Computed values

LAK on r2SCAN geometries run on a-InGaZnO₄ (low density, 4.75 g/cc), In atom (neighbours O at 2.04, 2.13, 2.18, 2.29 and 2.34 Å; H at 1.97 Å; nearest metal Ga at 3.04 Å; 1.97 Å from the defect) at an O vacancy holding one H (charge 0; as H on metal; the missing O was bonded to 2 In and 1 Zn; nearest metals Zn at 1.7 Å, In at 2.3 Å, In at 2.4 Å, Ga at 3.2 Å and Ga at 3.7 Å) (remark: not checked against measurements; a learned potential made the glass; the isotropic part lacks core polarization; this form is never the stable one in HSE06) finished: Fermi contact term for ¹¹⁵In = 282 MHz, principal value of A(¹¹⁵In) with the smallest magnitude = 266 MHz, ¹¹⁵In A-tensor principal value (middle by absolute value) = 268 MHz, largest-magnitude eigenvalue of the In-115 hyperfine matrix = 313 MHz